Calculated properties

Ag2Ge5O8 (P21/c, #14) / DFT (r2SCAN) / formation energy per atom: -1.36 eV atom⁻¹
AlGeSe (R-3m) / hybrid DFT (HSE06) / computed band-gap energy: 1.38 eV
tetragonal barium molybdate(VI) / derived from HSE06, and from the study of self-trapping (r2SCAN, with the carrier's self-interaction removed), with any spin-orbit correction / computed band gap (including any spin-orbit correction) minus the self-trapped hole level depth: 3.46 eV
Bi3Hf11Cs (P-3m1, #164) / DFT (r2SCAN) / largest {hkl} Wulff area fraction: 91 % / flatness of the Wulff construction: 18.15 / equilibrium crystal shape (ECS) elongation: 1 / particle sphericity from the Wulff construction: 0.31
Ag8PbMg25In6Te40 (P-4), (210) surface / r2SCAN+rVV10 (remark: may be polar) / E_surf: 0.50 J m-2
Rh4SnBi (Pmn21) / r2SCAN+rVV10 / net spin moment: 0.00 Bohr magnetons per atom
lutetium scandium oxide (P-1, #2) / DFT (r2SCAN) / cell volume per atom: 12.9 Å^3/atom
VTiCuS4 (Pmma, #51) / hybrid DFT (HSE06) / computed band-gap energy: 0.27 eV